At the r2SCAN+rVV10 level, interstitial C in cubic CdMg3Te4 (P-43m) (ordered alloy) shows a d_min(C–Te), q = +3 of 2.12 Å and a d_min(C–Mg), q = -2 of 2.10 Å.